HSE06 gives rhombohedral BaHfS<sub>3</sub> (space group #167) an average electron effective mass of 0.33 m₀.
r2SCAN+D3(BJ) predicts that a sheet of 2H-WS2 (space group P63/mmc) (3 layers) (remark: doubtful) has an average electron effective mass of 0.58 m₀.
LDA predicts that Sr2SiGeF2 (space group Cm) (remark: doubtful) has an average electron effective mass of 0.29 m₀.
TM gives trigonal Li<sub>2</sub>HfBr<sub>6</sub> (space group #162) (remark: doubtful) an average electron effective mass of 2.48 m₀.
r²SCAN gives Zn5SSe2Te2 (space group I-4m2) an average electron effective mass of 0.13 m₀.
r2SCAN+D3(BJ) predicts that a two-dimensional crystal of monoclinic WMoSSe<sub>3</sub> (space group #10) (2 layers thick) (remark: doubtful) has an average electron effective mass of 0.50 m₀.
PBEsol gives Ga2ScAlO6 (space group R3) an average electron effective mass of 0.37 m₀.
HSE06 predicts that orthorhombic Ra<sub>2</sub>ZnBi<sub>2</sub> (space group #72) has an average electron effective mass of 0.50 m₀.
r2SCAN+rVV10 predicts that a two-dimensional crystal of hexagonal NiCl<sub>2</sub> (space group #186) (3 layers thick) (remark: doubtful) has an average electron effective mass of 1.30 m₀.
HISS predicts that orthorhombic CsRb<sub>2</sub>MgBr<sub>5</sub> (space group #71) has an average electron effective mass of 0.37 m₀.
mBJ gives γ-TaNO an average electron effective mass of 1.36 m₀.
PBEsol predicts that orthorhombic InAlBP<sub>3</sub> (space group #44) has an average electron effective mass of 0.34 m₀.
PBEsol predicts that orthorhombic GaAl<sub>4</sub>PSb<sub>4</sub> (space group #44) has an average electron effective mass of 0.11 m₀.
LAK predicts that Fr3KBr2Cl2 (space group Cmmm) has an average electron effective mass of 0.37 m₀.
PBEsol predicts that orthorhombic ordered In<sub>0.5</sub>Al<sub>0.5</sub>Se (space group #31) has an average electron effective mass of 0.21 m₀.
optB86b-vdW gives trigonal Hg<sub>3</sub>InGa<sub>2</sub>Te<sub>3</sub>I<sub>3</sub> (space group #157) an average electron effective mass of 0.11 m₀.
r²SCAN gives Al2Si2O7 (space group C2/m) an average electron effective mass of 0.42 m₀.
PBEsol gives tetragonal Rb<sub>10</sub>CuAuO<sub>4</sub>Te<sub>2</sub> (space group #139) an average electron effective mass of 0.54 m₀.
PBEsol gives rhombohedral Lu<sub>6</sub>IrO<sub>12</sub> (space group #148) (remark: doubtful) an average electron effective mass of 1.41 m₀.
r²SCAN gives tetragonal Sr<sub>3</sub>Al<sub>2</sub>O<sub>6</sub> (space group #139) an average electron effective mass of 0.61 m₀.
rev-vdW-DF2 predicts that Na3AgAu2C6 (space group C2/m) has an average electron effective mass of 0.30 m₀.
PBEsol predicts that Be3HgTe3S (space group R3m) has an average electron effective mass of 0.14 m₀.
r2SCAN+D3(BJ) gives trigonal InSiS<sub>3</sub> (space group #162) an average electron effective mass of 0.23 m₀.
r2SCAN+D3(BJ) predicts that orthorhombic MoSeTe (space group #58) has an average electron effective mass of 0.52 m₀.